Calculated properties

adsorbate-free Ru(0001), band of the rock of CH3 bonded to Ru and Si (mixed with the rock of CH3 bonded to Si; the 3rd highest in wavenumber of 3 such; 3 modes per cell) at the reacting site after the step SiHMe3 → SiMe3* + H*, 1.0 nm² supercell by GGA-PBEsol (remark: not checked against measurements; the product may have lower forms) => surface-normal component of the infrared intensity per cell 4.6 km/mol
product complex of the gas-phase protolysis Ir(cod)Cp + HI → Ir(cod)I + CpH, singlet; cod: 1,5-cyclooctadiene by PBE0-D3(BJ)//ωB97X-D3(BJ) (remark: not checked against measurements) => enthalpy relative to the separated reactants at 298 K -55.1 kJ/mol